Crystal  Space group  Method  Result
hexagonal RbZnF3  -  r2SCAN  electron Frohlich coupling 3.66; electron polaron binding 164 meV; electron polaron mass 1.1 m_e; mean longitudinal polar phonon 43 meV
monoclinic LiYSiO4  P21/c  r2SCAN  electron Frohlich coupling 2.38; electron polaron binding 180 meV; electron polaron mass 1.0 m_e; hole Frohlich coupling 4.91; hole polaron binding 388 meV; mean longitudinal polar phonon 73 meV
monoclinic LiErP4O12  C2/c  r2SCAN  electron Frohlich coupling 2.47; electron polaron binding 173 meV; electron polaron mass 0.86 m_e; hole Frohlich coupling 12.0; mean longitudinal polar phonon 68 meV
rhombohedral NaSr3BiO6  R-3c  r2SCAN  electron Frohlich coupling 2.25; electron polaron binding 123 meV; electron polaron mass 0.76 m_e; hole Frohlich coupling 5.18; hole polaron binding 296 meV; mean longitudinal polar phonon 53 meV
tetragonal ordered In0.5Al0.5P  P-4m2  r2SCAN  electron Frohlich coupling 0.318; electron polaron binding 15 meV; electron polaron mass 0.42 m_e; hole Frohlich coupling 0.328; hole polaron binding 16 meV; hole polaron mass 0.48 m_e
trigonal KInW2O8  P-3m1  r2SCAN  electron Frohlich coupling 6.60; hole Frohlich coupling 6.86; mean longitudinal polar phonon 43 meV
Ba3Ca2Si2N6  C2/c  r2SCAN  electron Frohlich coupling 1.76; electron polaron binding 86 meV; electron polaron mass 0.80 m_e; hole Frohlich coupling 3.31; hole polaron binding 165 meV; hole polaron mass 4.6 m_e
Pb2Ti4O9F2  C2/m  r2SCAN  electron Frohlich coupling 4.36; electron polaron binding 318 meV; hole Frohlich coupling 4.49; hole polaron binding 329 meV; mean longitudinal polar phonon 69 meV
triclinic Er2Zn(SO4)2(TeO3)2  P-1  r2SCAN  electron Frohlich coupling 5.58; hole Frohlich coupling 7.85; mean longitudinal polar phonon 54 meV
monoclinic Na2Si2O5  P21/c  r2SCAN  electron Frohlich coupling 2.44; electron polaron binding 173 meV; electron polaron mass 0.81 m_e; mean longitudinal polar phonon 69 meV
orthorhombic NdOF  Pnma  r2SCAN  electron Frohlich coupling 3.92; electron polaron binding 228 meV; electron polaron mass 3.3 m_e; hole Frohlich coupling 4.39; hole polaron binding 258 meV; hole polaron mass 5.3 m_e
monoclinic Rb3SmP2S8  P21  r²SCAN+rVV10 and r²SCAN  electron Frohlich coupling 3.16; electron polaron binding 69 meV; electron polaron mass 1.7 m_e; hole Frohlich coupling 4.68; hole polaron binding 104 meV; mean longitudinal polar phonon 21 meV
rhombohedral CaGe(SO4)3  R3c  r2SCAN  electron Frohlich coupling 2.32; electron polaron binding 167 meV; electron polaron mass 0.71 m_e; hole Frohlich coupling 9.76; mean longitudinal polar phonon 70 meV
SrGeO3  P-1  r2SCAN  electron Frohlich coupling 2.56; electron polaron binding 128 meV; electron polaron mass 0.72 m_e; mean longitudinal polar phonon 48 meV
monoclinic CaAlSiN3  P21  r2SCAN  electron Frohlich coupling 1.92; electron polaron binding 164 meV; electron polaron mass 1.7 m_e; hole Frohlich coupling 2.59; hole polaron binding 221 meV; hole polaron mass 3.4 m_e
hexagonal LaSeF  P63/mmc  r2SCAN  electron Frohlich coupling 1.69; electron polaron binding 55 meV; electron polaron mass 0.62 m_e; hole Frohlich coupling 2.31; hole polaron binding 76 meV; hole polaron mass 1.7 m_e